Computed values

* InAlP2 (P-4m2) containing 1.4×10²¹ Ge atoms/cm³ in place of 12.5% of the Al atoms, ordered alloy, periodic array of neutral dopants, at the undoped r2SCAN lattice, no spin-orbit coupling: HSE06 on r2SCAN geometries (remark: not checked against measurements) calculated mean energy of the majority-spin Ge s level in the gap (above the valence band edge) 1.72 eV, calculated bottom of the majority-spin Ge s level in the gap (above the valence band edge) 1.51 eV, calculated top of the majority-spin Ge s level in the gap (above the valence band edge) 1.82 eV, filling of the majority-spin Ge s level in the gap 100 %, share on Ge of the majority-spin Ge s level in the gap 29 %